Computed values

## TlSbO4 [P2_1/c]
r2SCAN results
calculated min. direct gap: 0.71 eV